Calculated properties

compound  space group  case  functional  electronic density of states near the Fermi level (within about 0.2 eV) [states/eV per atom]
Cu2SrBaSi2  -  film, in (11-20) orientation,, around 8 angstroms thick, outermost barium swapped out for cesium  AM05  0.802
WU2(100)  I4/mmm, no. 139  slab thickness = 6.8 Å  r2SCAN  2.109